Calculated properties

gas-phase ligand exchange Cu(Me-amd) + Al(CH3)3 → Cu(CH3) + Al(Me-amd)(CH3)2, Me-amd: N,N'-dimethylacetamidinate
functional: transition-state theory with Eckart tunneling on r2SCAN-D4//ωB97X-D3(BJ)
remark: not checked against measurements; in ωB97M-V at 300 °C it's limited by collisions, so only an upper bound; overstated, as the saddle lies below the reactants
log10 k at 100 °C (high-pressure limit, k in cm³ molecule⁻¹ s⁻¹): -9.5
log10 k at 200 °C (high-pressure limit, k in cm³ molecule⁻¹ s⁻¹): -9.4
log10 k at 300 °C (high-pressure limit, k in cm³ molecule⁻¹ s⁻¹): -9.4
log10 k at 400 °C (high-pressure limit, k in cm³ molecule⁻¹ s⁻¹): -9.4

CuAu-ordered AlAs$_{2}$Ga (space group No. 115), Cu-on-Al substitution, an ordered alloy
functional: DFT-r2SCAN
QTAIM charge of the Cu atom with the defect in the 0 charge state: 0.30 e
QTAIM charge of the Cu atom with the defect in the -2 charge state: 0.21 e

reaction Ir(EtCp)(chd)* + O* → Ir(cyclo[CH2CHCHCHCHCH])(EtCp)* + OH* on Ir(111) precovered with 7.4 O per nm², 1.61 nm² cell, chd: 1,3-cyclohexadiene
functional: RPBE//rev-vdW-DF2
remark: the barrier may be too high, as the path starts above the reactants' lowest state; it binds differently on the clean surface; the clean surface's cell may differ in width
TS energy shift, covered minus clean surface, gas-referenced: 0.30 eV

a-Al$_{2}$O$_{3}$ with an OH site density of 7.2 sites/nm², reaction O-[C4H12NSi]* + Hf(NMe2)4 → O-Hf(NMe2)3* + [C4H12NSi]NMe2 (Hf(NMe2)4 = tetrakis(dimethylamido)hafnium) at a full inhibitor layer of bis(dimethylamino)dimethylsilane (bound by SiMe2(NMe2)2 + H* → SiC4H12N* + C2H7N; 1.8 per nm²), less one molecule per cell,, 1.11 nm² cell, gas at 10 Pa
functional: transition-state theory on rev-vdW-DF2//r2SCAN+rVV10
remark: not checked against measurements; crowded by its periodic images; from a constrained structure, not a true saddle; one patch of a glass that a learned potential made; the slab has a lower form; with estimated vibrations
lg(r$_{net}$ / s⁻¹) per site, competing pathways excluded, T = 150 °C: -11.3
lg(r$_{net}$ / s⁻¹) per site, competing pathways excluded, T = 250 °C: -10.2
lg(r$_{net}$ / s⁻¹) per site, competing pathways excluded, T = 350 °C: -9.4

slab model of the orthorhombic Pca21 HfO$_{2}$ (111) surface (free-standing, 5 cation layers), polar axis c, with 3 HCl taken up on each face per 45 Å² cell
functional: r2SCAN+rVV10
remark: not checked against measurements
avg. O bond length (O CN = 4, positive polar face): 2.16 Å
mean QTAIM charge of O with 4 nearest-neighbour cations at the polarisation's positive face: -1.34 e
⟨d(M–OH)⟩ for μ_2-OH on the P+ face: 2.12 Å
average QTAIM charge of OH with 2 cation neighbors at the surface with positive polarization charge: -0.69 e
⟨d(M–H$_{2}$O)⟩ for H$_{2}$O bound to 1 cation on the P+ face: 2.24 Å
average Bader charge of H$_{2}$O coordinated to 1 cation on the positively polarized surface: 0.02 e

a-SiO$_{2}$ with an OH site density of 4.1 sites/nm², tetrakis(dimethylamido)molybdenum adsorbed on a full inhibitor layer of acetic acid (bound by AcOH + OH* → C2H3O2* + H2O; 3.4 per nm²), less one molecule per cell,, 1.45 nm² cell, gas at 10 Pa
functional: transition-state theory on r2SCAN+rVV10
remark: not checked against measurements; one patch of a glass that a learned potential made; the slab has a lower form; with estimated vibrations
base-10 logarithm of the equilibrium fractional coverage of the intact adsorbate at 250 °C, without reactions: -11.7

conversion of adsorbed cyclic CCCHCHCH into adsorbed CHCHCHCC on CoSi$_{2}$(111) with Si termination
functional: optB88-vdW//rev-vdW-DF2
remark: the same calculation in rev-vdW-DF2 missed its lab check
forward barrier E$_{a}$,fwd, referenced to the adsorbed reactant: 1.52 eV

amorphous InGaZnO$_{4}$, In atom (neighbours O at 2.05, 2.11, 2.12, 2.27 and 2.33 Å; nearest metal Zn at 3.10 Å; 2.47 Å from the defect) at interstitial H (charge 0; as H on metal; nearest metals Zn at 1.8 Å, Zn at 2.4 Å, Ga at 2.4 Å, In at 2.5 Å and In at 2.9 Å)
functional: HSE06 on r2SCAN geometries
remark: a learned potential made the glass; this form is never the stable one in HSE06
l = 0 component of the spin population in the atom's PAW augmentation sphere: -0.004 electrons
n$_{p}$↑ − n$_{p}$↓ within the atomic PAW sphere: -0.001 electrons
d-orbital spin population in the atom's PAW sphere: 0.003 electrons